Simulation summary

evGW0@r2SCAN gives AlBNP [Pmc2$_{1}$, orthorhombic] (biaxially strained by -1.5% in the (100) plane) a computed smallest direct gap of 1.889 eV.
r2SCAN+D3(BJ)-ATM predicts that MgHg$_{2}$Zn$_{3}$S$_{6}$ [P3m1, trigonal] has a direction-averaged hole mass m$_{h}$ (harmonic mean) of 0.508 mₑ.
r2SCAN gives CaPtP [I41md] a bulk resistivity at room temperature of 30.4 μΩ·cm.
GW (G0W0 from r2SCAN) predicts that Ga$_{3}$Al$_{2}$P$_{5}$ [Imm2, orthorhombic] (using the Ga$_{3}$Al$_{2}$As$_{5}$ cell parameters) has a computed band gap of 2.44 eV.
MACE-MPA-0 (machine-learned potential) gives TaNi6Al [P4/mmm] (remark: without LO-TO splitting) a highest-frequency Γ mode without LO–TO splitting of 296 cm⁻¹.
PBEsol predicts that Ti$_{2}$Rh$_{2}$Co$_{3}$Ni [Fmmm, orthorhombic] has an electronic density of states near the Fermi level (within about 0.2 eV) of 1.124 states/eV per atom.
SevenNet-0 (machine-learned potential) predicts that K$_{2}$ZrTeO$_{6}$ [Fm$\bar{3}$m, cubic] has a mean atomic volume of 13.5 Å^3/atom.
GLLB-SC gives Li4Se3S [P3m1] (+5.4% shear strain between [0001] and [11-20]) a computed band gap of 1.24 eV.
TPSSh predicts that triclinic Ba2 La1 O6 Ru1 [P-1] (+1% (100) biaxial strain) (remark: not the ground state) has a computed band gap of 1.48 eV.
PBEsol predicts that Hf2Nb2CN3 [P4mm] has a frequency of the lowest Γ-point optical mode (negative values denote imaginary frequencies) of 112.7 cm⁻¹.
mBEEF predicts that Ca6SnPbNF [F-43m] has a mean atomic volume of 24.3 Å^3/atom.
PET-OMat-S (machine-learned potential) gives CsKRb2Mg4As4 [I4mm] a frequency of the lowest Γ-point optical mode (negative values denote imaginary frequencies) of 57.80 cm⁻¹.
PET-OMAD-S (machine-learned potential) predicts that Sn2CGe [I-42d] has a c$_{44}$ of 64.26 GPa, an isotropic Poisson ratio (VRH) of 0.244, a hardness (Vickers, empirical estimate) of 7.443 GPa, a longitudinal wave speed c$_{L}$ in a polycrystal of 4.822 km s⁻¹, a polycrystalline shear wave velocity of 2.804 km s⁻¹ and a θ$_{D}$ from the mean sound velocity of 334.0 K.
PET-OMat-S (machine-learned potential) predicts that Ti$_{4}$ZnPd [Cmmm, orthorhombic] has a mean atomic volume of 16.3 Å^3/atom.
LDA+SOC gives Zr$_{2}$Si$_{2}$TeSe [P4mm, tetragonal] (remark: doubtful: it includes the strain energy of another functional's geometry) an enthalpy of formation of -1.03 eV/atom.
PBEsol predicts that SrGaBS$_{4}$ [P4/nbm, tetragonal] (remark: without LO-TO splitting) has a highest-frequency Γ mode without LO–TO splitting of 643 cm⁻¹.
r2SCAN predicts that Sb3GaP4 [Pm] has a density ρ of 4.411 g/cm3, a nearest-neighbor distance averaged over all atoms of 2.481 Å, an a of 5.996 Å, a lattice parameter b of 3.811 Å, a lattice parameter c of 9.289 Å and a conventional unit-cell parameter β of 97.51 °.
CAM-B3LYP predicts that RbPtO$_{6}$Br [P312, trigonal] has a computed band gap of 5.96 eV.
optB88-vdW gives Sn2ZrSe6 [R-3] (-3.6% biaxial strain in the (0001) plane) a frequency of the lowest Γ-point optical mode (negative values denote imaginary frequencies) of -44.72 cm⁻¹.
MACE-MPA-0 (machine-learned potential) gives Sc$_{6}$NiRu$_{2}$Ir$_{3}$ [C2/m, monoclinic] a bulk modulus K of 155 GPa.
MACE-MPA-0 (machine-learned potential) predicts that MgTaCo$_{2}$ [P4/mmm, tetragonal] has a Voigt–Reuss–Hill shear modulus of 67.27 GPa, a VRH Young's modulus of 170.7 GPa, a c$_{11}$ of 232.9 GPa, a c$_{12}$ of 104.2 GPa, a c$_{13}$ of 69.42 GPa and a c$_{33}$ of 174.8 GPa.
r2SCAN predicts that Pb$_{5}$Se$_{4}$Te [R$\bar{3}$m, rhombohedral] (pressurized to 8 GPa) has a frequency of the lowest Γ-point optical mode (negative values denote imaginary frequencies) of 40.93 cm⁻¹.
HSE06 predicts that Ge$_{3}$Si [P$\bar{4}$m2, tetragonal] (+3% [001] uniaxial strain, lateral dimensions fixed) has a computed band gap of 0.74 eV.
LDA gives Al$_{2}$InGaAsSb$_{3}$ [Amm2, orthorhombic] a Voigt–Reuss–Hill shear modulus of 29.49 GPa, a VRH Young's modulus of 75.05 GPa, an isotropic Poisson ratio (VRH) of 0.273, a hardness (Vickers, empirical estimate) of 4.453 GPa, a longitudinal wave speed c$_{L}$ in a polycrystal of 4.333 km s⁻¹ and a polycrystalline shear wave velocity of 2.423 km s⁻¹.
r2SCAN gives CsBeCl3 [Cmc21] a mean atomic volume of 29.4 Å^3/atom.
AM05 gives In$_{3}$AlN$_{3}$Sb [R3m, rhombohedral] an electronic density of states near the Fermi level (within about 0.2 eV) of 0.150 states/eV per atom.
sX-LDA gives CaAuSb [P6$_{3}$mc, hexagonal] (+2.4% [1$\bar{1}$00] uniaxial strain, lateral dimensions fixed) a computed band gap of 0.00 eV.
M06-2X predicts that AgInTe$_{2}$ [P$\bar{4}$m2, tetragonal] has a computed smallest direct gap of 3.113 eV. Experiment gives AgInTe2 (I-42d) a smallest direct gap of 1.12 eV (300 K, absorption).
LDA predicts that FePt$_{2}$Ni [P4/mmm, tetragonal] (-0.75% uniaxial deformation along [001]) has an electronic density of states near the Fermi level (within about 0.2 eV) of 1.034 states/eV per atom, a mean magnitude of the group velocity on the Fermi surface of 2.865 10⁵ m/s, a spin polarization around the Fermi energy of -55.40 % and a maximum local spin moment of 3.059 Bohr magnetons.
optB88-vdW predicts that La3TeS2 [P-3m1] has an electronic density of states near the Fermi level (within about 0.2 eV) of 0.612 states/eV per atom.
HSE06 predicts that AlFeO3 [Amm2] (remark: not the ground state; doubtful; without LO-TO splitting) has a highest-frequency Γ mode without LO–TO splitting of 744 cm⁻¹.
PBEsol predicts that Ag$_{2}$Pd$_{2}$Al$_{3}$ [Imm2, orthorhombic] has an enthalpy of formation of -0.45 eV/atom.